Task: estimate the PBEsol result for Zr4PtGa (space group I422).
Answer: E_f -0.63 eV per atom

Q: What does PBEsol give for K2ZnZrS4 (space group P2/m)?
A: The lowest q = 0 optical phonon frequency ν_opt (minus sign if imaginary) is -38.49 1/cm.